Calculated properties

the gas-phase dissociative ionization e⁻ + TiCl(OMe) → Ti(OMe)⁺ + Cl + 2 e⁻ was studied in ωB97M-V//ωB97X-D3(BJ) (remark: not checked against measurements), where its 0 K thermochemical limit for the reaction equals 11.32 eV.